First-principles data

Task: estimate the ωB97M-V//PBE0-D3(BJ) result for the gas-phase reaction TiFCl3 → TiCl3 + F.
Answer: bond-breaking enthalpy at 298 K 510.4 kJ/mol, Gibbs free energy change of the reaction at 298 K and 1 bar 469 kJ/mol, Gibbs free energy change of the reaction at 500 K and 1 bar 441 kJ/mol and Gibbs free energy change of the reaction at 700 K and 1 bar 413 kJ/mol

Task: estimate the r2SCAN result for an O vacancy near the interface of amorphous SiO2 on amorphous InGaZnO4 (1.6 Å into the amorphous SiO2 from interface 1) (remark: one site in one model; a metastable level in HSE06; a nearby site is lower; a lower state of another sort isn't counted; the same calculation in HSE06 missed its lab check).
Answer: thermodynamic transition level ε(+1/0) relative to the valence band maximum of amorphous InGaZnO$_4$ 0.54 eV

Task: estimate the HSE06 result for interstitial oxygen in amorphous indium zinc oxide (In:Zn = 2:1) (site whose q = 0 relaxed structure is a peroxide, In–O distances 2.17 and 2.18 Å to one O and 2.14 and 2.26 Å to its partner, n-type limit with E$_F$ at the CBM, ½O$_2$ reservoir) (remark: a learned potential made the glass; not checked against measurements, and a related check on crystals missed; one site in one model).
Answer: defect formation energy E^f[X^q] for q = 0 0.77 eV and defect formation energy E^f[X^q] for q = -2 -0.41 eV

Task: estimate the B3LYP-D4/C-PCM with 12 explicit outer waters result for the aqueous [CoF(H$_2$O)$_5$]⁺ ion (geometry: octahedral, multiplicity: 4).
Answer: average Co–F bond length 2.086 Å, average cobalt–water bond length 2.138 Å, number of hydrogen bonds donated to outer-sphere water molecules 10 and no. of H-bonds accepted from outer H₂O 6

Q: What does HSE06 at r2SCAN's lattice give for N on Si's site next to interstitial C in diamond cubic Si (Fd-3m) (charge -1, C1 symmetry)?
A: The average distance between the defect N and its 3 neighbouring Si atoms in a supercell of 64 lattice sites sampled at a single k-point is 1.769 Å and the average distance between the defect C and its 4 neighbouring Si atoms in a supercell of 64 lattice sites sampled at a single k-point is 1.979 Å.

Task: estimate the r2SCAN+rVV10 result for an O atom (in C2H4O2; bonded to C, and to Si of the surface) of reacted acetic acid (turned into C3H7O2 (with CH3 from the slab, on Si)) on amorphous SiO2 with 2.1 OSiMe3 and 2.1 OH per nm² (at a coverage of 0.69/nm²) (remark: one small patch, and a learned potential made the glass; the surface is metastable, as it has a lower form; other products may be lower).
Answer: internuclear distance of the oxygen-carbon bond 1.43 Å, r(O_ads–Si_surf) 1.64 Å and vertical distance above the highest heavy atom of the adsorbate-free surface -0.7 Å

Q: What does HSE06 on r2SCAN geometries give for an In atom (neighbours O at 2.07, 2.12 and 2.15 Å; nearest metal Ga at 3.15 Å; 1.52 Å from the defect) with the most spin in its sphere at an O vacancy (charge +1; the missing O was bonded to 2 In and 1 Zn; nearest metals In at 1.5 Å, In at 2.5 Å, Zn at 2.7 Å, Ga at 3.2 Å and In at 3.5 Å) in non-crystalline In–Ga–Zn oxide with [In]:[Ga]:[Zn] = 3:1:1 (remark: a learned potential made the glass; this form is never the stable one in HSE06)?
A: The s-projected atomic spin population (PAW sphere) is 0.232 electrons, the p contribution to the atom's net spin in its projector augmented-wave (PAW) sphere is 0.100 electrons and the d-orbital spin population in the atom's PAW sphere is -0.002 electrons.

Q: What does r2SCAN+rVV10 give for wurtzite GaN alloyed with Ca and Si at 16.7% and 16.7% of the cation sites, respectively (fully relaxed, one Ga$_{32}$Ca$_8$Si$_8$N$_{48}$ SQS, uniform switching through the layered hexagonal (P6_3/mmc) structure) (remark: this method missed its lab check; real films switch at far lower fields)?
A: The theoretical intrinsic coercivity from the steepest slope of the polarization-reversal path, forward is 44.8 MV/cm and the E$_c$,int from the path's maximum slope, backward direction is 47.9 MV/cm.

Q: What does r2SCAN give for R3m InGaZnO$_4$ with Sb substituted for 6.25% of the In atoms (7.7×10²⁰ cm⁻³) (crystalline, Ga and Zn in distinct layers, ordered neutral dopants, lattice constants fixed at pristine r2SCAN values, SOC neglected) (remark: not checked against measurements)?
A: The computed undoped host band gap is 1.746 eV and the computed minimum filled-to-empty band gap E$_{gap}$ of the doped material across the Brillouin-zone sampling points is 0.756 eV.

Task: estimate the r2SCAN with semicore states result for an O atom (bonded to 1 In and 3 Zn at 1.91 to 2.25 Å) in a-In-Zn-O (cation ratio In:Zn = 1:1) (pristine, quenched model 2) (remark: such values missed their lab check; a learned potential made the glass; the sign means little, as η is near 1).
Answer: C_Q(¹⁷O) -1.13 MHz

Task: estimate the LAK result for orthorhombic CuCa$_2$ (Pnma) (structure optimized with r2SCAN, axes chosen so that c > a > b) (remark: without dispersion, so weakly bound layers or chains may lie too far apart).
Answer: ballistic conductance per unit area across the (111) plane 0.412 ×10¹⁵ S/m²

Q: What does transition-state theory on ωB97M(2)//PBE0-D3(BJ) give for the gas-phase reaction SiEt4 + HF → SiEt3F + C2H6 (remark: not checked against measurements; the barrier from the reactants' complex may be much higher)?
A: The log10 of the pseudo-first-order rate constant in s⁻¹ at 100 Pa of co-reactant and 200 °C is -14.1, the log10 of the pseudo-first-order rate constant in s⁻¹ at 100 Pa of co-reactant and 300 °C is -11.1 and the log10 of the pseudo-first-order rate constant in s⁻¹ at 100 Pa of co-reactant and 400 °C is -9.0.